Calculated properties

| Crystal | Space group | Case | Functional | Result |
|---|---|---|---|---|
| ordered Hf0.25Zr0.25Ti0.5Se2 | Pmm2 | +5.4% shear, axes [100] and [010] | PET-MAD-S 1.6+D3(BJ) (machine-learned potential) | energy difference ΔE with respect to the unstrained lattice 7.282 meV atom⁻¹; shear component of the stress tensor 1.757 GPa |
| Tl2YAuCl6 | Fm-3m | - | PBEsol | hole conductivity effective mass (directional harmonic mean) 0.823 m_0 |
| ZrNb2MoN4 | P3m1 | - | r2SCAN | computed VBM–CBM gap 0.00 eV |
| LuSF | R-3m | - | PBEsol | formation energy per atom -2.92 eV atom⁻¹ |